DFT results

Task: estimate the GGA-PBE result for HfWN2 (No. 187) (P-6m2 order with 62% unlike pairs).
Answer: crystal density 14.65 g/cc, mean nearest-neighbor separation 2.209 Å, unit-cell edge length a 5.918 Å and cell length c 5.836 Å